Relaxed structures from a DFT study of the aqueous cleavage of the Si-O bond of Si(CH3)2-O in the ring Si(CH3)2O(SiH2O)3 (a cluster model of a low-k organosilicate) by acid hydrolysis with H3O⁺; 3 further explicit waters

They can include metastable forms and fragments. Learned potentials proposed many of the starting structures.

The reactants' complex (2 C, 21 H, 8 O and 4 Si atoms, charge +1, singlet), relaxed in B3LYP-D4 in a continuum of water:
35
pbc="F F F"
C -2.708 1.431 -1.074
Si -1.362 0.166 -1.009
C -1.358 -1.075 -2.369
O -1.451 -0.653 0.445
Si -2.01 -0.367 1.97
O -1.296 0.983 2.567
Si 0.061 1.874 2.766
O 0.985 1.764 1.397
Si 0.883 2.152 -0.209
O 0.117 0.94 -1.012
O 2.998 -0.258 1.677
O 2.133 -0.552 -2.358
O 0.218 -2.93 0.428
O 2.486 -1.926 -0.211
H -3.697 0.948 -1.029
H -2.632 2.14 -0.233
H -2.646 2.007 -2.012
H -2.322 -1.609 -2.399
H -1.206 -0.581 -3.342
H -0.556 -1.816 -2.227
H -3.464 -0.124 1.941
H -1.644 -1.538 2.788
H -0.343 3.276 2.976
H 0.873 1.332 3.87
H 0.122 3.409 -0.342
H 2.254 2.237 -0.734
H 3.887 0.128 1.635
H 1.804 -1.088 -3.098
H 2.381 0.5 1.628
H 2.367 -1.409 -1.087
H 1.375 0.005 -2.086
H -0.107 -3.574 -0.221
H -0.43 -2.193 0.412
H 2.711 -1.249 0.526
H 1.579 -2.348 0.026

The products' complex (2 C, 21 H, 8 O and 4 Si atoms, charge +1, singlet), relaxed in B3LYP-D4 in a continuum of water:
35
pbc="F F F"
C -1.751 2.566 0.736
Si -1.42 1.523 -0.753
C -2.261 2.084 -2.303
O -1.902 -0.031 -0.436
Si -1.569 -1.618 -0.348
O -0.678 -1.94 1.014
Si -0.633 -1.466 2.597
O 0.221 -0.081 2.738
Si 1.601 0.768 2.486
O 1.967 0.812 0.877
O 2.753 -1.094 -0.696
O 1.72 -3.24 0.195
O 0.235 1.511 -0.968
O 1.339 -0.282 -2.746
H -2.835 2.622 0.928
H -1.374 3.59 0.588
H -1.269 2.144 1.632
H -1.988 1.435 -3.151
H -3.357 2.051 -2.184
H -1.972 3.118 -2.551
H -0.743 -2.058 -1.489
H -2.844 -2.355 -0.263
H -2.004 -1.204 3.071
H 0.039 -2.546 3.343
H 2.742 0.098 3.14
H 1.366 2.131 3
H 2.523 -0.374 -0.017
H 0.861 -2.94 0.558
H 2.364 -1.985 -0.337
H 2.206 -3.614 0.949
H 1.297 1.18 0.225
H 2.243 -0.846 -1.534
H 0.599 0.96 -1.701
H 1.828 0.015 -3.531
H 0.695 -0.935 -3.068

An intermediate (2 C, 21 H, 8 O and 4 Si atoms, charge +1, singlet), relaxed in B3LYP-D4 in a continuum of water:
35
pbc="F F F"
C -1.925 1.189 0.344
Si -0.822 -0.095 -0.414
C -1.256 -1.872 -0.73
O 0.781 0.338 -0.574
Si 2.108 -0.151 -1.416
O 2.758 -1.465 -0.685
Si 2.965 -2.175 0.781
O 2.291 -1.23 1.939
Si 1.044 -0.288 2.416
O -0.321 -0.66 1.531
O -0.659 2.879 -2.706
O -2.195 -1.92 2.784
O 0.847 3.274 -0.469
O -1.257 0.452 -2.187
H -2.426 1.819 -0.403
H -2.695 0.689 0.954
H -1.341 1.832 1.019
H -0.404 -2.519 -0.47
H -2.1 -2.168 -0.087
H -1.539 -2.063 -1.776
H 3.068 0.967 -1.39
H 1.73 -0.54 -2.788
H 4.407 -2.29 1.065
H 2.294 -3.49 0.761
H 1.384 1.126 2.192
H 0.734 -0.587 3.826
H -0.108 3.145 -1.924
H -1.433 3.464 -2.692
H -1.069 -1.154 2.014
H -2.718 -2.458 2.167
H -2.835 -1.309 3.185
H 1.744 3.612 -0.62
H 0.966 2.324 -0.284
H -1.047 1.433 -2.435
H -0.971 -0.108 -2.928
